Calculated properties

DFT (r2SCAN) predicts that Bi_Ge (next to 2 Ge, 4 Ni and 2 Pd) in Ge2Ni3PdSi2 (Pm) (dopant: Bi, 12.5%) has a DOS within ~0.4 eV of EF of 0.313 states/eV per atom.
WC gives Ti substituting for Al in Hf2ZrAl (Pmm2) (25% Ti) a DOS within ~0.4 eV of EF of 0.968 states/eV per atom.
LAK gives vanadium incorporated on the Ti sublattice in CoNiSi3Ti (R3m) (ε_biaxial = -1%, strain plane (0001) in the ordered-cell basis, doping level 1/4) (remark: doubtful) a DOS within ~0.4 eV of EF of 0.299 states/eV per atom.
DFT (PBEsol) gives V_Ti⁰ in ordered Zr0.5Ti0.5N (P-6m2) (36-atom supercell) a DOS within ~0.4 eV of EF of 0.310 states/eV per atom.